Simulation summary

We ran PBEsol on NpH₂ (neptunium dihydride) in Fm3̄m, #225 (remark: not the ground state) and found that its elastic stiffness constant C44 is 35.17 GPa, its maximum site-projected spin moment is 2.918 Bohr magnetons, its VRH Poisson's ratio is 0.386, its longitudinal wave speed cL in a polycrystal is 2.994 km s⁻¹, its polycrystalline transverse sound velocity is 1.292 km s⁻¹ and its Debye temperature from elastic constants is 193.3 K. When Ti2VPt in Ama2 is calculated with PBEsol, the longitudinal wave speed cL in a polycrystal is 5.746 km s⁻¹, the polycrystalline transverse sound velocity is 3.111 km s⁻¹ and the Debye temperature from elastic constants is 421.7 K. When the (110) face of CoPt₃ intermetallic in P4/mmm, #123 (d_slab = 7.7 Å) is calculated with WC, the calculated VBM–CBM gap is 0.00 eV. When a (100)-oriented Al₅P₂As₃ surface in C2, #5 (d_slab = 13.3 Å) is calculated with r2SCAN, the calculated VBM–CBM gap is 0.60 eV. We ran r2SCAN on a neutral Pt vacancy in K2PtTe2 in C2/m (35-atom cell) and found that its average outward relaxation of the first-neighbor shell around the defect is 0.206 Å and its largest atomic shift in the host crystal is 0.269 Å. We ran PBEsol on an Ir dopant on a Co site (Ir_Co) in Ta₂Co intermetallic in I4/mcm, #140 (1 out of 8) and found that its substitution energy is -0.40 eV. When the (010) face of TiCoAl₄ intermetallic in Amm2, #38 (d_slab = 9.8 Å) is calculated with r2SCAN, the mean nearest-neighbor separation is 2.515 Å, the film thickness (nucleus to nucleus) is 8.087 Å and the min. internuclear distance is 2.343 Å. When the iron tantalum sulfide FeTa₂S₆ in Cm, #8 is calculated with BEEF-vdW, the atomic volume is 19.9 A^3/atom. When the hafnium vanadium oxide HfV₃O₈ in Pmmm, #47 is calculated with HSE06, the D(E) averaged from about 0.4 eV below to about 0.4 eV above EF is 0.000 states/eV per atom and the maximum site-projected spin moment is 0.930 Bohr magnetons. When a neutral O vacancy defect (Vac_O) (next to 1 Cr and 2 Pd) in a sheet of chromium palladium oxide CrPd₂O₆ (relative to the pure elements, supercell of 27 atoms) is calculated with PBEsol (remark: doubtful: the run may have ended in a false, metastable or unconverged electronic or spin state), the defect formation energy is 1.81 eV. We ran PBEsol on a neutral Ga vacancy defect (Vac_Ga) (next to 3 As and 1 P) in In₂GaPAs₂ in P3m1, #156 (relative to the pure elements, supercell of 48 atoms) (remark: doubtful) and found that its defect formation energy is 3.38 eV. We ran r2SCAN on MnFe₃CoNi intermetallic in P4mm, #99 and found that its D(E) averaged from about 0.2 eV below to about 0.2 eV above EF is 0.689 states/eV per atom, its spin polarization near the Fermi level is -33.37 % and its maximum site-projected spin moment is 2.914 Bohr magnetons. We ran rVV10 on a two-dimensional crystal of 1T''-vanadium ditelluride (1L) and found that its D(E) averaged from about 0.2 eV below to about 0.2 eV above EF is 0.893 states/eV per atom, its spin polarization near the Fermi level is 59.65 % and its maximum site-projected spin moment is 1.301 Bohr magnetons. We ran PET-MAD-S 1.6 (machine-learned potential) on Tl₂GeF₆ (thallium hexafluorogermanate) in Fm3̄m, #225 and found that its Hill shear modulus is 11.77 GPa, its Hill Young's modulus EH is 29.91 GPa, its elastic stiffness constant C11 is 37.35 GPa, its elastic stiffness constant C12 is 13.85 GPa, its elastic stiffness constant C44 is 11.79 GPa and its VRH Poisson's ratio is 0.270. We ran PBEsol on the barium magnesium gold silicide Ba₂MgAu₆Si in R3̄m, #166 (remark: without LO-TO splitting) and found that its highest-frequency Γ mode without LO–TO splitting is 366 cm-1. When Au₃Ag₈ intermetallic in C2/m, #12 is calculated with AM05, the calculated VBM–CBM gap is 0.00 eV.